Simulation summary

DFT-LDA predicts that trigonal BaYZn2Ga2 (space group P-3m1, #164) has a density of states within about 0.2 eV of the Fermi energy of 0.480 states/eV per atom.
r2SCAN meta-GGA gives Au6InSb (space group Pmm2) (remark: doubtful: the k-mesh, or the interpolation on it, may be too coarse) a density of states within about 0.2 eV of the Fermi energy of 0.291 states/eV per atom.
r2SCAN meta-GGA gives Rh5Co (space group P-3m1) (-0.5% biaxial strain in the (0001) plane) a density of states within about 0.2 eV of the Fermi energy of 1.175 states/eV per atom, a spin polarization near the Fermi level of -13.34 % and a largest atomic spin magnetic moment of 2.154 μ_B.
OFR2 predicts that rhombohedral AgMnS2 (space group R3m, #160) has a density of states within about 0.2 eV of the Fermi energy of 0.405 states/eV per atom, an average Fermi velocity of 2.949 10⁵ m/s, a spin polarization near the Fermi level of -49.86 % and a largest atomic spin magnetic moment of 2.080 μ_B.
WC predicts that tetragonal Hf4MoWPb2 (space group P4/mmm, #123) (under biaxial strain of +3% in the (100) plane) has a density of states within about 0.2 eV of the Fermi energy of 0.526 states/eV per atom.
HISS gives TaCo (space group Pm-3m) (remark: not the ground state) a density of states within about 0.2 eV of the Fermi energy of 0.163 states/eV per atom, a spin polarization near the Fermi level of 27.42 % and a largest atomic spin magnetic moment of 1.897 μ_B.
DFT (PBEsol) predicts that hexagonal CdMg5 (space group P-62m, #189) has a density of states within about 0.2 eV of the Fermi energy of 0.363 states/eV per atom.
SCAN predicts that rhombohedral Hf2Mn3Ga (space group R-3m, #166) (pressure: 5 GPa) has a density of states within about 0.2 eV of the Fermi energy of 0.748 states/eV per atom.
SCAN predicts that orthorhombic VB4 (space group Immm, #71) has a density of states within about 0.2 eV of the Fermi energy of 0.317 states/eV per atom.
TPSS predicts that cubic Pd2CuGe (space group Fm-3m, #225) has a density of states within about 0.2 eV of the Fermi energy of 0.457 states/eV per atom and an average Fermi velocity of 7.320 10⁵ m/s.
DFT (PBEsol) predicts that CaPt2As (space group I-42d) (on the lattice of BaPt2As) has a density of states within about 0.2 eV of the Fermi energy of 0.423 states/eV per atom.
DFT (PBEsol) predicts that rhombohedral AgCO3 (space group R-3c, #167) (under biaxial strain of +3% in the (0001) plane) has a density of states within about 0.2 eV of the Fermi energy of 0.476 states/eV per atom, an E_strain of 7.686 meV per atom and an average of the two in-plane principal stresses (tension taken as positive) of 3.849 GPa.
WC gives trigonal Fe2Al (space group P-3m1, #164) a density of states within about 0.2 eV of the Fermi energy of 0.574 states/eV per atom, an average Fermi velocity of 4.464 10⁵ m/s, a spin polarization near the Fermi level of -16.89 % and a largest atomic spin magnetic moment of 2.205 μ_B.
r2SCAN meta-GGA predicts that tetragonal YNi2P2 (space group P4/nmm, #129) (lattice fixed to that of YIr2P2) has a density of states within about 0.2 eV of the Fermi energy of 0.392 states/eV per atom.
DFT (PBEsol) gives tetragonal PbHg2SeTe2 (space group I4/mmm, #139) a density of states within about 0.2 eV of the Fermi energy of 0.420 states/eV per atom, a G_VRH of 19.79 GPa, a Young's modulus (Voigt–Reuss–Hill average) of 52.94 GPa, a C11 of 84.86 GPa, a C12 of 56.06 GPa and a C13 of 34.37 GPa.
MS-B86bl predicts that tetragonal BaZnCd6 (space group P4/mmm, #123) (under biaxial strain of +1% in the (110) plane) has a density of states within about 0.2 eV of the Fermi energy of 0.466 states/eV per atom.